Simulation summary

Crystal & Symmetry & Method & Formation energy from the elements [eV atom⁻¹] \\
\hline
InMg$_{4}$LiO$_{6}$ & No. 65 & r2SCAN+rVV10 & -2.65 \\